Calculated properties

1. PdNiSn4 (R-3m, No. 166), on the lattice of CoNiSn4: PET-OMat-S (machine-learned potential) (remark: without LO-TO splitting) highest-frequency Γ mode without LO–TO splitting 192 cm^-1
2. CaMgAu2Sn (I-4m2): r2SCAN meta-GGA (remark: without LO-TO splitting) highest-frequency Γ mode without LO–TO splitting 244 cm^-1
3. Hg5S2Se2Te (Imm2, No. 44): r2SCAN meta-GGA (remark: without LO-TO splitting) highest-frequency Γ mode without LO–TO splitting 234 cm^-1
4. FeSbAs (Pmn21, No. 31): DFT (PBEsol) (remark: without LO-TO splitting) highest-frequency Γ mode without LO–TO splitting 313 cm^-1
5. Rb2TiBr4I2 (C2/m, No. 12): PET-OMat-S (machine-learned potential) (remark: without LO-TO splitting) highest-frequency Γ mode without LO–TO splitting 249 cm^-1
6. KCuCl2 (R-3m, No. 166), +2% biaxial strain in the (0001) plane, other dimensions held: DFT (PBEsol) (remark: without LO-TO splitting) highest-frequency Γ mode without LO–TO splitting 418 cm^-1
7. ScCo3Al2 (P4/mmm, No. 123): HSE06 hybrid DFT (remark: without LO-TO splitting) highest-frequency Γ mode without LO–TO splitting 421 cm^-1
8. NbWMo2Si8 (Pmmm): PET-OMat-S (machine-learned potential) (remark: without LO-TO splitting) highest-frequency Γ mode without LO–TO splitting 424 cm^-1
9. hcp Fe (P63/mmc, No. 194), +1.5% biaxial strain in the (11-20) plane: EAM (force field) (remark: without LO-TO splitting) highest-frequency Γ mode without LO–TO splitting 196 cm^-1
10. B2 PdAl (Pm-3m), +2.25% shear strain between [110] and [001]: MACE-MPA-0 (machine-learned potential) (remark: without LO-TO splitting) highest-frequency Γ mode without LO–TO splitting 226 cm^-1
11. Sr2PtAl (R3m, No. 160): DFT (PBEsol) (remark: without LO-TO splitting) highest-frequency Γ mode without LO–TO splitting 305 cm^-1
12. AgLiHgSiSe4 (I-4): Hartree-Fock+SOC (remark: without LO-TO splitting) highest-frequency Γ mode without LO–TO splitting 451 cm^-1
13. YZr3 (P4/mmm, No. 123): HSE12 (remark: without LO-TO splitting) highest-frequency Γ mode without LO–TO splitting 185 cm^-1
14. Sc2YAlN4 (P4mm), on the lattice of Sc2InAlN4: DFT (PBEsol) (remark: without LO-TO splitting) highest-frequency Γ mode without LO–TO splitting 788 cm^-1
15. Cd4Hg3S6Se (R3m, No. 160), at 2 GPa: DFT (PBEsol) (remark: without LO-TO splitting) highest-frequency Γ mode without LO–TO splitting 304 cm^-1
16. Nb2PtNi (P4/mmm, No. 123): DFT (PBEsol) (remark: without LO-TO splitting) highest-frequency Γ mode without LO–TO splitting 267 cm^-1
17. TaW2Ti2 (I4/mmm, No. 139): MACE-MPA-0 (machine-learned potential) (remark: without LO-TO splitting) highest-frequency Γ mode without LO–TO splitting 213 cm^-1
18. GaNbO4 (F-43m, No. 216): r2SCAN meta-GGA (remark: without LO-TO splitting) highest-frequency Γ mode without LO–TO splitting 1035 cm^-1
19. ScZrRhCu (F-43m, No. 216): DFT (PBEsol) (remark: without LO-TO splitting) highest-frequency Γ mode without LO–TO splitting 232 cm^-1
20. RbAgGaF5 (Pmmm, No. 47): r2SCAN+D4 (remark: without LO-TO splitting) highest-frequency Γ mode without LO–TO splitting 567 cm^-1
21. CdAgBi (P63mc, No. 186): HSE06 hybrid DFT (remark: without LO-TO splitting) highest-frequency Γ mode without LO–TO splitting 111 cm^-1
22. GeSiO4 (Cmmm, No. 65), +4.5% shear strain between [001] and [100]: r2SCAN meta-GGA (remark: without LO-TO splitting) highest-frequency Γ mode without LO–TO splitting 909 cm^-1
23. CuAg2C3N3S3 (Cm, No. 8), +1.2% biaxial strain in the (001) plane: DFT (PBEsol) (remark: without LO-TO splitting) highest-frequency Γ mode without LO–TO splitting 2164 cm^-1
24. MoAlB4 (Immm, No. 71): DFT (PBEsol) (remark: without LO-TO splitting) highest-frequency Γ mode without LO–TO splitting 1007 cm^-1